Hf-on-Ga substitutional defect near the amorphous HfO2/amorphous InGa3Zn2O8 heterointerface, 6.2 Å into the amorphous InGa3Zn2O8 from interface 1, at a site bonded to 5 O by r²SCAN (remark: one site in one model; shallow levels aren't counted) -> stable charge state q for any E_F in the a-InGa3Zn2O8 gap 1 e